Computed values

In the lab, HgTe (F-43m) shows a thermal conductivity of 2 W/(m K) (298 K, undoped). Within r2SCAN, the mercury telluride HgTe (F-43m, cubic) (-0.5% uniaxial strain along [110]) (remark: doubtful: the differences between the cells may be largely numerical noise or rounding) is found to have an isotropic average of the lattice thermal conductivity tensor at room temperature of 1.282 W/m-K and a directionally averaged lattice thermal conductivity at room temperature without isotope scattering of 1.285 W/m-K.
Within LDA, SnHf2S3Se3 (R3, rhombohedral) (remark: doubtful: the gap is so narrow that the bands may be crossed or inverted) is found to have a computed electronic band gap of 0.09 eV.
the molybdenum zirconium tantalum silicide MoZrTa2Si2 (Fmm2, orthorhombic) was studied in PET-MAD-S 1.6 (machine-learned potential), where its bulk modulus B0 equals 159 GPa.
Within PBEsol, CdHg4Se3Te2 (Imm2) (+1.6% biaxial strain in the (001) plane, other dimensions held) is found to have an energy relative to the unstrained structure of 4.788 meV per atom and a mean in-plane normal stress in the tension-positive convention of 1.492 GPa.
Within r2SCAN, the zinc cadmium sulfide ZnCd2S3 (Cmc21, orthorhombic) is found to have a volume per atom of 23.3 Å³/atom.
RbCs3As4H4 (P1, triclinic) was studied in r2SCAN, where its electron effective mass equals 0.46 m_e.
Within HSE06, intermetallic MgIrZn2 (I4/mmm, tetragonal) is found to have an elastic stiffness c13 of 109.5 GPa, an elastic stiffness c33 of 184.3 GPa, an elastic stiffness c44 of 86.11 GPa, a νH of 0.323, a longitudinal sound speed in the polycrystalline material of 4.474 km/s and a S-wave velocity of the polycrystalline material of 2.286 km/s.
intermetallic SrAu2Ga (R-3m, rhombohedral) was studied in LDA, where its formation enthalpy equals -0.60 eV/atom.